formula  system  functional  remark  result
Ga–Sb bond cleavage in Ga(OH)2(H2O)-SbH2 (a cluster model of GaSb) by HF in aqueous solution  3 additional explicit water molecules, 1 M etchant, alternative to the lowest pathway found, incoming group binds to the metal first  r2SCAN-D4/SMD//B3LYP-D4  this method missed its lab check; the metal has fewer neighbors than in many solids, so may react far more easily than its film; the metal may hold too few waters; ωB97M-V's barriers on metals are below measured ones  ΔG‡(25 °C, largest rise from reactants or any earlier minimum) 99.9 kJ mol⁻¹
the aqueous cleavage of the Ge-Ge bond of Ge(GeH3)2(OH)-GeH3 (a cluster model of germanium) by F⁻ with NH4⁺  3 further explicit waters, etchant at 1 mol/L, its parts already together, an alternative to the lowest path found, associative path  ωB97M-V/SMD//B3LYP-D4  this method missed its lab check; rough, as a constrained structure stands in for a saddle; ωB97M-V's barriers for Ge and SiGe are far above those from measured etch rates  ΔG‡(25 °C, largest rise from reactants or any earlier minimum) 130.8 kJ mol⁻¹
acid-promoted Si-C bond cleavage of SiF3-C6H5 by H3O⁺ in aqueous solution, a cluster model for as-deposited and plasma-treated low-k dielectrics  3 extra explicit H2O, [etchant] = 1 M, associative pathway  ωB97M-V/C-PCM//B3LYP-D4  this method missed its lab check; probably too high, as the hydronium must stay beside the bond  ΔG‡(25 °C, largest rise from reactants or any earlier minimum) 158.5 kJ mol⁻¹; common logarithm of the transition-state theory (TST) rate per bond per second in 1 molar etchant at 25 °C -15.0
water attack facilitated by H3PO4(aq) on the SiN_x model cluster Si(NH2)3-N(SiH3)2 with rupture of the Si–N bond  3 extra explicit H2O, [etchant] = 1 M, associative pathway  r2SCAN-D4/SMD//B3LYP-D4  this method missed its lab check; probably overstates the barrier, as another protonated group would leave first; another of the molecules may react from a side branch more easily; ωB97M-V's Si-N barriers are far below those from measured etch rates  ΔG‡(25 °C, largest rise from reactants or any earlier minimum) 60.4 kJ mol⁻¹; common logarithm of the transition-state theory (TST) rate per bond per second in 1 molar etchant at 25 °C 2.2
aqueous cleavage of the Ge-H bond of Ge(GeH3)3-H (a cluster model of germanium) by HF with H3O⁺  adduct-free direct pathway, 1 M etchant as a preformed complex, 3 added explicit waters  LC-ωPBE-D3(BJ)/SMD//B3LYP-D4  this method missed its lab check; ωB97M-V's barriers for Ge and SiGe are far above those from measured etch rates  ΔG‡(25 °C, largest rise from reactants or any earlier minimum) 136.2 kJ mol⁻¹; log10 k (Eyring, per bond, k in s⁻¹, 25 °C, 1 M preassociated etchant) -11.1
Zn–Te bond cleavage in Zn(OH)(H2O)2-TeH (a cluster model of ZnTe) by HBr in aqueous solution  3 additional explicit water molecules, 1 M preassociated etchant, incoming ligand binds to the metal first  ωB97M-V/SMD//B3LYP-D4  this method missed its lab check; the metal has fewer neighbors than in many solids, so may react far more easily than its film; the metal may hold too few waters; ωB97M-V's barriers on metals are below measured ones  ΔG‡(25 °C, largest rise from reactants or any earlier minimum) 44.1 kJ mol⁻¹; log10 k (Eyring, per bond, k in s⁻¹, 25 °C, 1 M preassociated etchant) 5.1
the aqueous cleavage of the Si-Cl bond of Si(SiH3)3-Cl (a cluster model of silicon after a halogen's etch) by F⁻  6 further explicit waters, etchant at 1 mol/L, associative path  r2SCAN-D4/SMD//B3LYP-D4  this method missed its lab check; rough, as its top isn't a saddle  ΔG‡(25 °C, largest rise from reactants or any earlier minimum) 25.1 kJ mol⁻¹; common logarithm of the transition-state theory (TST) rate per bond per second in 1 molar etchant at 25 °C 8.4
oxidation of the Al–As bond in the AlAs cluster model Al(OH)2(H2O)-AsH2 by H2O2 in aqueous solution  reactants plus 3 explicit H2O, etchant conc. 1 M, multistep oxidative route  PBE0-D3(BJ)/SMD//B3LYP-D4  this method missed its lab check; the metal has fewer neighbors than in many solids, so may react far more easily than its film; the metal may hold too few waters; ωB97M-V's barriers on metals are below measured ones  ΔG‡(25 °C, largest rise from reactants or any earlier minimum) 49.5 kJ mol⁻¹; common logarithm of the transition-state theory (TST) rate per bond per second in 1 molar etchant at 25 °C 4.1